First-principles data

Q: What does rVV10 give for a free-standing 2D crystal of SnZrTe<sub>4</sub> [P2/m] (2 layers)?
A: The energy of cleavage is 0.43 J m⁻².

Q: What does PET-OMAD-S+D3(BJ) (machine-learned potential) give for a sheet of Sb2SeTe2 [P2/m] (1 layer)?
A: The energy of cleavage is 0.76 J m⁻².